Mn8B3C [P422]; PET-OMat-S (machine-learned potential) (remark: doubtful: the cell and its end members may not have kept one structure); energy of mixing from Mn2B and Mn2C in the I4/mcm structure 15.66 meV/atom